Simulation summary

Compound & Symmetry & experiment & Functional & Calculated electronic band gap E$_{g}$ with SOC included [eV] \\
\hline
rhombohedral Co$_{2}$AuSi$_{4}$ & R$\bar{3}$m, No. 166 & - & r²SCAN & 0.00 \\
rhombohedral Hf$_{2}$VCr$_{3}$ & R$\bar{3}$m, No. 166 & - & r²SCAN & 0.00 \\
orthorhombic Ba$_{2}$AuInTe$_{5}$ & Cmc2$_{1}$, No. 36 & - & HSE & 0.00 \\
tetragonal Pd$_{6}$CuSn & P4/mmm, No. 123 & - & r²SCAN & 0.00 \\
tetragonal Hf$_{2}$Pt$_{9}$Zn & P4/mmm, No. 123 & - & r²SCAN & 0.00 \\
hexagonal BiSc$_{4}$N$_{2}$S & P$\bar{6}$m2, No. 187 & - & r²SCAN & 0.00 \\
tetragonal MgXe$_{2}$ & P4/nmm, No. 129 & - & HSE & 0.00 \\
triclinic SrBi$_{4}$Fe$_{5}$O$_{15}$ & P1, No. 1 & - & r²SCAN+U & 0.37 \\
hexagonal Y$_{3}$NiSn$_{3}$Ge$_{2}$ & P$\bar{6}$2m, No. 189 & - & r²SCAN & 0.00 \\
LaMgCuAu & F-43m & - & r²SCAN & 0.00 \\
orthorhombic Zr$_{2}$TiIr$_{2}$ & Immm, No. 71 & - & r²SCAN & 0.00 \\
tetragonal PbTe$_{2}$ & I4/mcm, No. 140 & - & HSE & 0.00 \\
monoclinic Sc$_{6}$SnAs$_{2}$S$_{3}$ & C2/m, No. 12 & - & r²SCAN & 0.00 \\
rhombohedral BiIrS$_{2}$ & R$\bar{3}$m, No. 166 & - & r²SCAN & 0.00 \\
orthorhombic BaCuSn$_{2}$ & Cmcm, No. 63 & - & r²SCAN & 0.00 \\
RbPtGe2 & Cmcm & - & r²SCAN & 0.00 \\
BiCu3Mn4O12 & Im-3 & - & r²SCAN+U & 0.00 \\
cubic ThB$_{6}$ & Pm$\bar{3}$m, No. 221 & band gap 0 eV (CaB6 type, a metal, no gap) & r²SCAN & 0.00 \\
Ca2Pd3PtAs4 & P-4m2 & - & HSE & 0.00 \\
Ba2NiAuAs2 & P-6m2 & - & r²SCAN+rVV10 & 0.00 \\
rhombohedral Mn$_{2}$Pd$_{4}$InSn & R$\bar{3}$m, No. 166 & - & r²SCAN & 0.00 \\
AgInSe2 & P3m1 & AgInSe2 (I-42d): band gap 1.23 eV (approximate) & HSE & 0.00 \\
Hf2CSe & P63/mmc & - & r²SCAN & 0.00 \\
monoclinic W$_{2}$Rh$_{4}$Pt$_{3}$ & C2/m, No. 12 & - & r²SCAN & 0.00 \\
hexagonal Ti$_{4}$SbAsN$_{2}$ & P$\bar{6}$m2, No. 187 & - & r²SCAN & 0.00 \\
monoclinic Rb$_{2}$Co$_{2}$NpS$_{4}$ & C2/m, No. 12 & - & r²SCAN & 0.00 \\
cubic Mg$_{2}$NiPt & Fm$\bar{3}$m, No. 225 & - & r²SCAN & 0.00 \\
rhombohedral In$_{3}$P & R$\bar{3}$m, No. 166 & - & HSE & 0.00 \\
hexagonal Mg$_{4}$Ir$_{2}$InSn & P$\bar{6}$m2, No. 187 & - & r²SCAN & 0.00 \\
orthorhombic La$_{5}$Pt$_{6}$ & Cmmm, No. 65 & - & r²SCAN & 0.00 \\
SrAgTe2 & I4/mmm & - & HSE & 0.00 \\
tetragonal Ta$_{4}$Nb$_{5}$V & P4/mmm, No. 123 & - & r²SCAN & 0.00 \\